Computed values

Task: estimate the transition-state theory on rev-vdW-DF2//r2SCAN+rVV10 result for the reaction O-H* + Mo(NtBu)2(NMe2)2 → O-Mo(NtBu)2(NMe2)* + HNMe2 (with further changes of bonds; Mo(NtBu)2(NMe2)2 = bis(tert-butylimido)bis(dimethylamido)molybdenum) on TiN(111) surface with a full O monolayer at bulk-continuation N sites, one in three O present as O-H (1.62 nm² cell, gas at 10 Pa) (remark: this method missed its lab check on sticking probabilities; an upper limit; no saddle was found).
Answer: log10 of the reactive sticking probability at 250 °C 0.0

Task: estimate the rev-vdW-DF2//r2SCAN+rVV10 result for the reaction O-H* + Mo(PhEt)2 → O-Mo(PhEt)(PhEt·H)* (Mo(PhEt)2 = bis(ethylbenzene)molybdenum) on W native oxide, modeled as a-WO3 with 4.1 OH/nm² (1.46 nm² cell) (remark: r2SCAN+rVV10 missed its lab check on barriers; a lower path may exist; a spin crossing wasn't calculated; an electron probably moves on adsorption; one patch of a glass that a learned potential made; the adsorbed molecule is an ion; the path was followed in a higher electronic state).
Answer: E_TS − E_IS, with the adsorbed state as initial state (IS) 1.07 eV

Q: What does transition-state theory on rev-vdW-DF2//r2SCAN+rVV10 give for the reaction [C6H6N]* + MoCl5 → Cl* + [C6H6N]MoCl4 at a full inhibitor layer of aniline (bound by aniline + OH* → C6H6N* + H2O; 3.8 per nm²) on disordered RuO2/Ru(0001) with 3.8 OH nm⁻², a stand-in for ruthenium's native oxide (1.57 nm² cell, gas at 10 Pa) (remark: not checked against measurements; a structure isn't fully relaxed; from a constrained structure, not a true saddle; its electronic state is in doubt; one patch of a glass that a learned potential made; the adsorbed precursor is ionized, so this holds only at about one per cell; with estimated vibrations)?
A: The log10 of the net turnover frequency in s⁻¹ at 250 °C, neglecting competing reactions is -5.8, the log10 of the net turnover frequency in s⁻¹ at 400 °C, neglecting competing reactions is -4.9 and the log10 of the net turnover frequency in s⁻¹ at 550 °C, neglecting competing reactions is -4.4.

Q: What does transition-state theory on rev-vdW-DF2//r2SCAN+rVV10 give for the reaction Mo(PhEt)2 → Mo(PhEt)* + PhEt (Mo(PhEt)2 = bis(ethylbenzene)molybdenum) on Si(100)-(2×1), with one Cl on each dimer atom (1.18 nm² cell, gas at 10 Pa) (remark: this method missed its lab check on sticking probabilities; a lower path may exist; a structure isn't fully relaxed; from a constrained structure, not a true saddle; its electronic state is in doubt; with estimated vibrations)?
A: The log10 of the reactive sticking probability at 250 °C is -19.8.

Q: What does transition-state theory on optB88-vdW//r2SCAN+rVV10 give for the reaction [C7H5O2]* + Ru(tmm)(CO)3 → [C7H5O2]Ru(tmm)(CO)2* + CO (Ru(tmm)(CO)3 = tricarbonyl(trimethylenemethane)ruthenium) at a full inhibitor layer of benzoic acid (bound by PhCOOH + OH* → C7H5O2* + H2O; 3.4 per nm²) on amorphous SiO2 surface with an OH density of 4.1 nm⁻² (1.45 nm² cell, gas at 10 Pa) (remark: not checked against measurements; one patch of a glass that a learned potential made; the slab has a lower form; with estimated vibrations)?
A: The log10 of the net turnover frequency in s⁻¹ at 150 °C, neglecting competing reactions is -15.2, the log10 of the net turnover frequency in s⁻¹ at 250 °C, neglecting competing reactions is -12.6 and the log10 of the net turnover frequency in s⁻¹ at 350 °C, neglecting competing reactions is -10.9.

Task: estimate the transition-state theory on rev-vdW-DF2//r2SCAN+rVV10 result for the reaction O-[C4H12NSi]* + HfCp(OMe)3 → O-Hf(C5H5)(OMe)2* + [C4H12NSi]OMe (HfCp(OMe)3 = (cyclopentadienyl)trimethoxohafnium) at a full inhibitor layer of bis(dimethylamino)dimethylsilane (bound by SiMe2(NMe2)2 + H* → SiC4H12N* + C2H7N; 1.7 per nm²) on amorphous HfO2 surface with an OH density of 6.7 nm⁻² (1.19 nm² cell, gas at 10 Pa) (remark: not checked against measurements; a higher saddle may lie on the way; no saddle was found; one patch of a glass that a learned potential made; the products lie above the transition state; with estimated vibrations).
Answer: log10 of the net turnover frequency in s⁻¹ at 150 °C, neglecting competing reactions -9.1, log10 of the net turnover frequency in s⁻¹ at 250 °C, neglecting competing reactions -8.5 and log10 of the net turnover frequency in s⁻¹ at 350 °C, neglecting competing reactions -8.1

Task: estimate the transition-state theory on r2SCAN+rVV10 result for H2 adsorbed on amorphous MoO3 with 4.1 OH per nm² (a model of molybdenum's native oxide), carrying the product of O-H* + Ru(dmpd)2 → O-Ru(dmpd)* + Hdmpd (1.46 nm² cell, gas at 10 Pa) (remark: not checked against measurements; one patch of a glass that a learned potential made; the precursor's own reaction is doubtful).
Answer: log10 θ_eq of the intact molecule at 250 °C, neglecting reactions -7.9

Task: estimate the r2SCAN+rVV10 result for H2 adsorbed on a full inhibitor layer of acetylacetone (enol) (bound by Hacac → C5H7O2* + H*; 2.6 per nm²) on bare C54 TiSi2(001) surface (1.57 nm² cell) (remark: this method missed its lab check on layers' densities and losses; the slab has a lower form).
Answer: ΔE_ads for the molecularly adsorbed state (negative = stable) -0.06 eV

Task: estimate the optB88-vdW//r2SCAN+rVV10 result for the reaction [C2H5S2]* + Ru(tmm)(CO)3 → [C2H5S2]Ru(tmm)(CO)2* + CO (Ru(tmm)(CO)3 = tricarbonyl(trimethylenemethane)ruthenium) at a full inhibitor layer of 1,2-ethanedithiol (bound by ethanedithiol → C2H5S2* + ½ H2; 3.2 per nm²) on bare Ru(0001) (1.57 nm² cell) (remark: not checked against measurements).
Answer: energy of the separated products relative to the separated reactants 0.52 eV

Task: estimate the optB88-vdW//r2SCAN+rVV10 result for the reaction [C6H6N]* + Si2Cl6 → Cl* + [C6H6N]Si(SiCl3)Cl2 at a full inhibitor layer of aniline (bound by aniline → C6H6N* + ½ H2; 5.4 per nm²), less one molecule per cell, on clean copper (111) surface (1.48 nm² cell) (remark: not checked against measurements; a higher saddle may lie on the way; a lower path may exist; from a constrained structure, not a true saddle; the top may be a constrained point on the way into the layer).
Answer: transition-state level, with the zero of energy at the separated reactants 2.11 eV

Q: What does r2SCAN+rVV10 give for the reaction C3H4F3S* → C3H4F3* + S* at a full inhibitor layer of CF3C2H4SH (bound by CF3C2H4SH → C3H4SF3* + ½ H2; 5.9 per nm²) on bare Mo(110) (1.54 nm² cell) (remark: this method missed its lab check on layers' densities and losses; the products may lie far above their lowest places)?
A: The heat of reaction at the DFT energy level (ΔE), to adsorbed products is -0.35 eV.

Q: What does transition-state theory on r2SCAN+rVV10 give for the reaction C3H7O* + H2O → iPrOH + OH* at a full inhibitor layer of isopropanol (bound by iPrOH → C3H7O* + ½ H2; 4.0 per nm²) on clean tungsten (110) surface (1.48 nm² cell, gas at 10 Pa) (remark: this method missed its lab check on layers' densities and losses; includes a rearrangement of the surface; the top comes before the co-reactant splits)?
A: The k_B T² d ln k/dT for the reaction from the adsorbed state at 250 °C is 0.23 eV, the lg(A/s⁻¹) for the forward reaction of the adsorbed reactant, T = 250 °C is 12.0 and the log10(k/s⁻¹) from the adsorbed state at 250 °C is 9.8.